Calculated properties

Crystal & Symmetry & Case & Theory & Remark & Result \\
\hline
Mo3Si & Pm-3n & W on Si's site & RPBE on r2SCAN geometries & not checked against measurements & W impurity formation energy, referenced to bulk W and bulk Si 2.14 eV \\
β-Si3N4 & P63/m & B on Si's site next to C on Si's site, net spin 1 μB at charge 0 and 0 μB at charge -1, in a metastable form at charge 0 & DD-r2SCAN & the pair isn't bound at some charges; from an extrapolated curve; such barriers missed their lab check, and real ones can be far lower & classical hole capture barrier at charge -1 from the configuration coordinate diagram 0.15 eV \\
Mo(CO)6 adsorbed on bare monoclinic HfO2(001) & - & coverage 0.95 per nm², intact & RPBE-D3//r2SCAN+rVV10 & not checked against measurements; the surface is metastable, as it has a lower form; a bond of the surface opens & adsorption energy, defined as E(adsorbate/surface) − E(surface) − E(free adsorbate) -1.28 eV \\
aqueous conversion of [Sr(C6H5O2)(H2O)7]⁺ (square antiprismatic, singlet, ligand bound by 1 phenolic O, protonated at phenolic O) to [Sr(C6H5O2)(H2O)6]⁺ (dodecahedral, singlet, ligand bound by 1 phenolic O and 1 phenolic OH, protonated at coordinated phenolic O) & - & balanced by liquid water; ligand, in any protonation state: catecholate & r2SCAN-D4/SMD//B3LYP-D4 with no outer waters & not checked against measurements & change in standard Gibbs free energy at 25 °C -3.6 kJ/mol \\